DFT results

* cation–anion codoped Pca2₁ Hf0.5Zr0.5O2 (Y on 6.25% of cation sites, H on 3.12% of anion sites), σ = 0, single SQS configuration, Hf15Zr15Y2O62H2: r2SCAN+rVV10 (remark: not checked against measurements) Hill average of the bulk modulus, KH 214 GPa, shear modulus (Voigt–Reuss–Hill average) 109 GPa
* α-cristobalite SiO2(101) with 4.9 single silanols per nm², band of the bend of CH bonded to two C and Ir (the 6th highest in wavenumber of 8 such; one mode per cell) at the reacting site after the step O-H* + Ir(EtCp)(cod) → O-Ir(cod)* + EtCpH (cod = 1,5-cyclooctadiene), 1.6 nm² cell: r2SCAN+rVV10 (remark: not checked against measurements; the product may have lower forms) IIR per cell (E ⊥ surface) 7.6 km/mol
* hydroxylated anatase TiO2(001) (4.7 terminal OH nm⁻²), reaction O-H* + GaMe3 → O-GaMe2* + CH4 (first ligand exchange), 1.28 nm² surface cell: transition-state theory on ωB97M-V//r2SCAN+rVV10 (remark: r2SCAN+rVV10 missed its lab check on barriers) log10 of the rate in s⁻¹ per unoccupied site for gas-phase reactant at 1 Torr crossing the barrier at 100 °C 1.7, log10 of the rate in s⁻¹ per unoccupied site for gas-phase reactant at 1 Torr crossing the barrier at 200 °C 1.2, log10 of the rate in s⁻¹ per unoccupied site for gas-phase reactant at 1 Torr crossing the barrier at 300 °C 0.8, log10 of the rate in s⁻¹ per unoccupied site for gas-phase reactant at 1 Torr crossing the barrier at 400 °C 0.6, log10 of the rate coefficient in s⁻¹ for crossing the barrier out of the adsorbed state at 100 °C 3.6, log10 of the rate coefficient in s⁻¹ for crossing the barrier out of the adsorbed state at 200 °C 5.5
* H_i in a-In-Y-O (In:Y = 5:1): HISS (remark: a learned potential made the glass; not checked against measurements; some of its traps are shallow in r2SCAN, and may ionise in a larger cell) SD of the (+1/-1) CTL over sites 0.27 eV, standard deviation of the (+1/-1) charge transition level over sites, after any downhill hop in each charge state 0.27 eV
* 2H-MoS2 [P63/mmc], C on S's site next to Cl on S's site, 2H polytype, at the measured lattice, charge +1, C3v symmetry, atom: the defect's C, with 3 Mo as neighbours: r²SCAN largest wavenumber from the one-atom partial Hessian (rest of the lattice frozen) 610 cm^-1, ν̃_E (intermediate-stiffness axis, all other atoms fixed) 604 cm^-1, ν̃_E (softest axis, all other atoms fixed) 592 cm^-1
* the reaction AlFI3* → AlFI2* + I* on Al-terminated D023-ZrAl3(110): rev-vdW-DF2 (remark: this method puts whole depositions too far uphill) ΔEr (each adsorbed species calculated separately) -1.24 eV
* HfO2/SiO2/(001) Si heterostructure, O atom (bonded to 1 Si at 1.60 Å and 1 Hf at 2.04 Å with an angle of 124°; 2.7 Å from the defect's centre; 0.5 Å into the amorphous SiO2 from the SiO2/HfO2 interface nearest the channel's upper face) at interstitial O (charge -2; 3.1 Å into the amorphous SiO2 from the SiO2/HfO2 interface nearest the channel's upper face) in a stack: HSE06 ΔSCF (remark: atoms' shifts narrowly missed their lab check; one small model of the interface; includes a wider rearrangement of the stack; atoms move off their sites) ΔEB(O 1s) relative to the average inside the defect-free amorphous SiO2 on the upper channel surface -2.02 eV
* 4H-SiC, complex of sulfur on the carbon site and germanium on the silicon site, at h-C and h-Si lattice sites, total magnetization 0 μB for q = +2 and 1 μB for q = +1: r²SCAN (remark: the pair isn't bound at some charges) mass-weighted displacement ΔQ between charge states +2 and +1 1.29 amu^½ Å, maximum displacement of any atom between the q = +2 and q = +1 geometries 0.20 angstrom
* reaction AlCl3* → AlCl2* + Cl* on Al-terminated γ-TiAl(110) precovered with 3.7 CH3CH(CH3)O per nm², surface cell area 1.37 nm²: harmonic transition-state theory on RPBE//rev-vdW-DF2 (remark: the layer rearranges into a higher form than its reference, and a lower one may exist; the search may have missed a lower arrangement of the layer; any barrier to entering the layer is left out; no saddle, as the path falls straight to the products; may be too fast, as any rise to the separated fragments isn't counted) log10 of the reactive sticking probability at 300 °C, assuming no blocking by the layer -11.6
* a bilayer of ZrSSe (Se-Zr-S from the bottom) on ZrSSe (S-Zr-Se from the bottom) in AbC AbC stacking, sites lettered from the bottom, anions in capitals: r2SCAN+rVV10 (remark: not checked against measurements) absolute Γ-point VBM position (referenced to the vacuum above) -6.183 eV, VBM weight on layer 1 from the bottom 50 %, VBM weight on layer 2 from the bottom 50 %, CB edge position (M point) vs. top vacuum level -5.178 eV, projected weight of the lowest-energy conduction band state on layer 1 from the bottom 50 %, projected weight of the lowest-energy conduction band state on layer 2 from the bottom 50 %
* GaN, complex of an interstitial fluorine atom and iron on the gallium site, N↑ − N↓ equivalent to 4 μB at q = 0 and 5 μB at q = -1: r²SCAN (remark: the same atoms are lower as another defect; this method missed its lab check) charge-state transition level (0/-1) referenced to the VBM 0.98 eV, charge-state transition level (0/-1) under the CBM 1.38 eV
* amorphous oxide with a metal composition of In:Ga:Zn = 5:1:3, In atom (bonded to 5 O; to 6 O without the defect; 2.74 Å from the defect) at interstitial H (charge +1; as a hydroxyl; nearest metals In at 2.5 Å, In at 2.6 Å, Zn at 2.6 Å, In at 2.7 Å and Zn at 2.7 Å): r²SCAN (remark: such values missed their lab check, which had only other elements; a learned potential made the glass) ¹¹⁵In NMR quadrupolar coupling parameter C_Q 289 MHz, quadrupolar asymmetry parameter ηQ 0.56
* Mg3CdTe4 [P-43m], bismuth on the magnesium site, alloy with ordered site occupancies: HSE06 ZPL position for hole capture by a center of charge 0 1.88 eV, structural relaxation energy after a defect of charge 0 captures a hole 0.81 eV, mean energy of the phonons coupled to hole capture by a centre of charge 0 12 meV, lower limit of the Huang-Rhys parameter for hole capture at q = 0 67.4, classical hole capture barrier (q = 0) 0.36 eV, PL peak position for radiative hole capture by the 0 charge state 1.07 eV
* bare (111)B face of GaAs reconstructed with 2×2 periodicity, reaction HCl(g) → Cl* + H* (dissociative adsorption) at two atoms of one trimer (bare As and bare As), 1.66 nm² surface cell: r2SCAN+rVV10 d(Cl–As) at the TS (bond formed) 2.94 angstrom, d(H–As) at the TS (bond formed) 1.53 angstrom, R(Cl-H) in the transition-state geometry, bond broken 2.19 angstrom, lower bound on the TS imaginary frequency 430 cm^-1
* Si–Si bond scission in SiH(OH)2-SiH3 (Si cluster model) by aqueous F⁻ in the presence of NH4⁺, associative mechanism, 3 additional explicit waters, preformed etchant complex at 1 mol/L: LC-ωPBE-D3(BJ)/SMD//B3LYP-D4 (remark: this method missed its lab check) relative Gibbs energy of the pre-reactive complex (25 °C, separated reactants as zero) 11.0 kJ/mol, activation free energy from the separated reactants to the first transition state (Si–F bond formation) at 25 °C 40.7 kJ/mol, Gibbs free energy at 25 °C of adduct intermediate Int1 referenced to the infinitely separated reactants 29.3 kJ/mol, Gibbs free energy of TS2 (Si–Si bond cleavage) relative to the separated reactants at 25 °C 69.2 kJ/mol, relative free energy of the bond-cleaved second intermediate bearing a new group on its center (25 °C, sum of isolated reactants set to zero) 47.7 kJ/mol, Gibbs energy ΔG of the post-reactive complex relative to the reactants at infinite separation (25 °C) -75.8 kJ/mol
* reaction Ni(CH2CHCH2)2(g) + 4 SiH2I2(g) → NiSi2(s) + 2 SiI4(g) + 2 CH3CHCH2(g) + 3 H2(g), per Ni(CH2CHCH2)2 consumed: RPBE//rev-vdW-DF2 (remark: this method missed its lab check, putting depositions too far uphill) ΔEel for the reaction -2.38 eV, reaction free energy at 200 °C with each gas at 1 bar -3.16 eV, reaction free energy at 300 °C with each gas at 1 bar -3.33 eV, reaction free energy at 400 °C with each gas at 1 bar -3.51 eV
* Si₂Ge≡Si• defect at the SiO2/Si0.5Ge0.5(001) interface, Si0.5Ge0.5 pseudomorphic to Si, 0.8 Å into the Si0.5Ge0.5 from interface 2, total charge 0, reaction: Si• + HCl → Si-Cl + H: LC-ωPBE (remark: one path at one site in one model; a route with other bond changes is lower; the released atom ends up bonded, not free; not checked against measurements) activation energy of the forward reaction 0.82 eV, activation energy for the reverse reaction, Ea,r 1.77 eV
* amorphous phase of GeSe, reaction Ge-Se + CH3OH → Ge-OCH3 + H-Se of one molecule with one Ge-Se bond, lowest identified by screening such bonds: r2SCAN+rVV10 (remark: this method missed its lab check on reaction energies; a learned potential made the glass) reaction energy relative to the gas-phase molecule and the pristine glass (negative = exothermic) 0.41 eV
* monoclinic HfO2 [P2_1/c], complex of tungsten on the hafnium site and strontium on the hafnium site, charge -2, spin 1, about C1 symmetry, nucleus: Hf with 7 O at 1.95 to 2.35 Å, 3.43 Å from the atom with the most spin: HSE06 site spin magnetisation (Voronoi-cell integration) 0.016 electrons, d contribution to the site's PAW-sphere spin magnetisation 0.015 electrons
* zincblende GeSi, cadmium on the silicon site: r2SCAN with HSE06 band edges (remark: a charge may not be stable; unreliable, as a larger cell changes the relaxation energy greatly) structural relaxation energy after a defect of charge -2 captures a hole 0.13 eV, mean energy of the phonons coupled to hole capture by a centre of charge -2 34 meV
* amorphous oxide with a metal composition of In:Ga:Zn = 3:1:1, O atom (bonded to 2 In, 1 Ga and 1 Zn; 3.54 Å from the defect) at an O vacancy (charge +2; the missing O was bonded to 2 In and 2 Zn; nearest metals Zn at 2.1 Å, In at 2.2 Å, In at 2.4 Å, Zn at 3.1 Å and In at 3.8 Å): r²SCAN (remark: such values missed their lab check; a learned potential made the glass) ¹⁷O C_Q 1.16 MHz, quadrupolar asymmetry parameter ηQ 0.67
* amorphous oxide with a metal composition of In:Ga:Zn = 2:1:3, In atom (neighbours O at 2.09, 2.10, 2.12, 2.20 and 2.25 Å; nearest metal Zn at 3.11 Å), defect-free, melt-quenched sample 6: r2SCAN ΔSCF (remark: not checked against measurements; a learned potential made the glass) EB(In 3d) − ⟨EB(In 3d, defect-free film)⟩ 0.24 eV
* Rh(hfac) adsorbed on Rh(100), hfac: hexafluoroacetylacetonate: RPBE//rev-vdW-DF2 (remark: the same calculation in rev-vdW-DF2 missed its lab check; a bond is so stretched that an adsorbate may be little more than its pieces) formation energy with Rh(s), H2O(g), CH4(g), HF(g) and H2(g) as reference species 12.12 eV
* alpha-Al2O3 [R-3c], C on Al's site next to Ga on Al's site, charge 0, spin 1/2, about C1 symmetry, nucleus: O with 1 C at 1.39 Å and 3 Al at 1.96 to 2.17 Å, 1.39 Å from the atom with the most spin: HSE06 (remark: this charge is never the stable one) ¹⁷O HFC principal value Aii (lowest in magnitude) 0.94 MHz, ¹⁷O A-tensor eigenvalue of intermediate magnitude -1.97 MHz, principal component of A(¹⁷O) with the largest absolute value -41.5 MHz, core contribution to the ¹⁷O Fermi contact term 8.19 MHz